Simulation summary

We ran DFT-r2SCAN on BrIOSr₂ (No. 46) (remark: doubtful) and found that its reciprocal of the direction-averaged inverse hole effective mass is 1.372 m₀.

When the strontium aluminum gold sulfide SrAlAuS₃ (No. 63) is calculated with MACE-MPA-0 (machine-learned potential) (remark: without LO-TO splitting), the maximum zone-center phonon frequency (no LO-TO splitting) is 373 1/cm.

We ran HSEsol on intermetallic SrNi₂In₂ (No. 139) and found that its calculated energy gap is 0.0 eV.

We ran DFT-r2SCAN on ordered TaTe₀.₂₅Se₁.₇₅ (No. 156) (remark: doubtful: it includes the strain energy of another functional's geometry) and found that its E_mix (ref. TaSe₂ and TaTe₂, both P3̄m1) is 6.018 meV per atom.

When CuInO₃Sr₂Te (No. 129) is calculated with DFT-HSE06, the D_calc is 6.090 g/cm3, the ⟨d_NN⟩ is 2.325 Å, the unit cell dimension a is 4.178 Å, the lattice constant c is 16.53 Å and the mean Te-site bond distance (CN = 4) is 2.656 Å.

We ran r²SCAN+D4 on Al₃As₄In₃Sb₂ (No. 156) (3 GPa) and found that its calculated direct band gap is 0.819 eV.

We ran SevenNet-l3i5 (machine-learned potential) on the rhodium silver antimonide Rh₃Ag₂Sb (No. 164) and found that its V/N is 17 Å³/atom.

We ran DFT-PBEsol on the nickel boride NiB₄ (No. 166) and found that its V/N is 7 Å³/atom.